DFT results

According to GGA-PBEsol, SiGeC2 [P-4m2] (remark: doubtful: two programs disagree under PBEsol) has a mean lattice thermal conductivity at 300 K with a single isotope of each element of 348.1 W/(m K).